Calculated properties

Within optPBE-vdW, Cu8TiPt2 in Cm (remark: doubtful: it includes the strain energy of another functional's geometry) is found to have an energy of mixing from Cu8Ti3 and Cu8Pt3 in the C2/m structure of -43.84 meV/atom.